At the r2SCAN level, Te replacing S (TeS) (site 1 of 5) in Cd4Hg2S5Se (Cm, No. 8) (1 in 15) (remark: doubtful: it includes the strain energy of another functional's geometry) shows an energy of substitution of 0.60 eV.
According to PBE, ruthenium sesquioxide (C2/c, No. 15) has a bulk modulus of 248 GPa.